First-principles data

Crystal; Case; Functional; Remark; Binding energy per atom against isolated adatoms (positive if bound) [eV]; Energy to detach one atom as an isolated adatom [eV]; Energy per atom relative to the bulk metal [eV]; Binding energy per atom against free atoms (positive if bound) [eV]; Energy to split into adsorbed clusters of 3 and 2 atoms [eV]
Ag5 cluster on Rh(111); most stable configuration found, no reaction with the surface; r2SCAN+rVV10; "this method missed its lab check; the slab's magnetism may be an artefact"; 0.25; 0.40; 0.05; 3.12; 0.55